First-principles data

crystal  case  method  remark  result
amorphous In-Ga-Zn oxide (In:Ga:Zn = 2:1:1)  O atom (bonded to 1 In, 2 Ga and 1 Zn; 3.44 Å from the defect) at an O vacancy (charge +2; the missing O was bonded to 2 Ga and 1 Zn; nearest metals Zn at 2.0 Å, Ga at 2.2 Å, Ga at 2.3 Å, Ga at 2.5 Å and Ga at 3.3 Å)  HSE06 on r2SCAN geometries  such values missed their lab check; a learned potential made the glass  quadrupole coupling C_Q of ¹⁷O 1.90 MHz
amorphous InGaZnO4  O atom (of a hydroxyl; neighbours Ga at 1.90 Å (which has 4 O), In at 2.17 Å (5 O); H at 0.981 Å; 0.98 Å from the defect) at interstitial H (charge +1; as a hydroxyl; nearest metals Ga at 2.5 Å, Ga at 2.6 Å, In at 2.6 Å, Ga at 2.9 Å and Zn at 3.1 Å)  r2SCAN  such values missed their lab check; a learned potential made the glass  quadrupole coupling C_Q of ¹⁷O 7.81 MHz; field-gradient asymmetry η 0.53